Computed values

## bare W(110), reaction HfCp2Cl2 → C10H9Cl2Hf* + H* (by C-H scission; HfCp2Cl2 = dichlorobis(cyclopentadienyl)hafnium) at a full inhibitor layer of butanethiol (bound by BuSH → C4H9S* + ½ H2; 6.1 per nm²), less one molecule per cell,, 1.48 nm² cell
r2SCAN+rVV10 results
remark: the inhibitors move aside, over an unknown barrier; the reference layer relaxed to a lower form
Bader charge on the reacting C atom in the transition state: -0.41 e
Bader charge on the reacting H atom in the transition state: -0.12 e